Simulation summary

* MgGa2 (space group R32): r²SCAN (remark: doubtful) ω$_{p}$ (basal plane) 9.168 eV, product of resistivity and electron mean free path in the ab plane 8.031 10⁻¹⁶ Ω m²
* Ti3N2 (space group R3m), on the lattice of Hf3N2: GGA-PBEsol (remark: doubtful: two programs disagree under PBEsol) ω$_{p}$ (basal plane) 2.334 eV, bare c-axis plasma frequency ω$_{p}$,c 2.216 eV, product of resistivity and electron mean free path in the ab plane 19.97 10⁻¹⁶ Ω m², c-axis resistivity–mean free path product 20.24 10⁻¹⁶ Ω m²